DFT results

Q: What does DFT-r2SCAN give for BaMgZn [C2/m]?
A: The lightness in the CIE L*a*b* color space is 77, the color coordinate a* is 3, the CIELAB b* is -8 and the chroma in the CIE L*a*b* colour space is 8.

Task: estimate the DFT-r2SCAN result for Ga$_{3}$Mg$_{2}$ [P4/mbm].
Answer: lightness in the CIE L*a*b* color space 89, color coordinate a* -6, CIELAB b* -4 and chroma in the CIE L*a*b* colour space 8

Task: estimate the DFT-r2SCAN result for YSc3Mg4 [P4/mmm].
Answer: lightness in the CIE L*a*b* color space 80, color coordinate a* -2, CIELAB b* 2 and chroma in the CIE L*a*b* colour space 3

Q: What does DFT-r2SCAN give for Rh$_{4}$CaSr [F$\bar{4}$3m]?
A: The lightness in the CIE L*a*b* color space is 86, the color coordinate a* is -3, the CIELAB b* is 10 and the chroma in the CIE L*a*b* colour space is 10.

Q: What does DFT-r2SCAN give for Pd$_{2}$FeMg [P4/mmm]?
A: The lightness in the CIE L*a*b* color space is 84, the color coordinate a* is 0.00, the CIELAB b* is 10 and the chroma in the CIE L*a*b* colour space is 10.

Q: What does DFT-r2SCAN give for Pt$_{2}$Pd$_{5}$Mg [Pbam]?
A: The lightness in the CIE L*a*b* color space is 86, the color coordinate a* is 1, the CIELAB b* is 3 and the chroma in the CIE L*a*b* colour space is 3.

Q: What does DFT-r2SCAN give for Au$_{4}$HfSc [P4/mmm]?
A: The lightness in the CIE L*a*b* color space is 76, the color coordinate a* is -3, the CIELAB b* is 0.00 and the chroma in the CIE L*a*b* colour space is 3.

Q: What does DFT-r2SCAN give for AuAgSr$_{2}$ [P2$_{1}$/m]?
A: The lightness in the CIE L*a*b* color space is 78, the color coordinate a* is 1, the CIELAB b* is 5 and the chroma in the CIE L*a*b* colour space is 5.

Task: estimate the r²SCAN+rVV10 result for RhY$_{5}$Te$_{4}$ [I4/mmm].
Answer: lightness in the CIE L*a*b* color space 57, color coordinate a* -1, CIELAB b* -12 and chroma in the CIE L*a*b* colour space 12

Q: What does DFT-r2SCAN give for ZnNiTi [Cmcm]?
A: The lightness in the CIE L*a*b* color space is 79, the color coordinate a* is 2, the CIELAB b* is 2 and the chroma in the CIE L*a*b* colour space is 3.

Q: What does DFT-r2SCAN give for LuCoC2 [Amm2]?
A: The lightness in the CIE L*a*b* color space is 66, the color coordinate a* is 5, the CIELAB b* is -2 and the chroma in the CIE L*a*b* colour space is 5.

Task: estimate the DFT-r2SCAN result for TaCoZn2 [P4mm].
Answer: lightness in the CIE L*a*b* color space 76, color coordinate a* 4, CIELAB b* 7 and chroma in the CIE L*a*b* colour space 8